Simulation summary

[HSE] ZnCd5Se6 [C2, #5]: E_mix (ref. ZnSe and CdSe, both P6222) = 6.402 meV/atom
[rSCAN] ZnCd2Se3 [I212121, #24] (remark: doubtful: it includes the strain energy of another functional's geometry): E_mix (ref. ZnSe and CdSe, both P6222) = 11.93 meV/atom